ωB97X-D3(BJ) gives gaseous AlH3(NMe3)⁺ (doublet, cation of: trihydrido(trimethylamine)aluminium) a min. Al-H distance (centre to ligand) of 1.555 Å, a longest center-to-ligand Al–H distance of 1.675 Å, an aluminum–nitrogen distance of 1.938 Å, a minimum H-Al-H angle of 53 degrees, a maximum H-Al-H angle of 130 degrees and a smallest H–Al–N bond angle of 108 degrees. ωB97X-D3(BJ) predicts that gaseous AlH2(OMe)⁻ (doublet, anion of: dihydrido(methoxo)aluminium) has a min. Al-H distance (centre to ligand) of 1.629 Å, a longest center-to-ligand Al–H distance of 1.641 Å, an aluminum–oxygen distance of 1.777 Å, a hydrogen–aluminum–hydrogen angle of 113 degrees, a smallest H–Al–O bond angle of 108 degrees and a widest H–Al–O angle of 109 degrees.